Q: What does r²SCAN give for Mo₅N₁₉Ti₁₅ (P4/m)?
A: The average volume per atom is 9.8 Å³/atom.